| Crystal | System | Method | Remark | Common logarithm of the forward reaction rate coefficient (per second, from the adsorbed state) at 250 °C |
|---|---|---|---|---|
| amorphous HfO2 with 6.7 OH per 100 Å² of surface | reaction Hf(NO3)4 → Hf(NO3)3* + NO3* at a full inhibitor layer of aniline (bound by aniline + OH* → C6H6N* + H2O; 4.2 per nm²), less one molecule per cell,, 1.19 nm² periodic slab, gas held at 10 Pa | transition-state theory on optB88-vdW//r²SCAN+rVV10 | not checked against measurements; from a constrained structure, not a true saddle; one patch of a glass that a learned potential made; with estimated vibrations | 5.1 |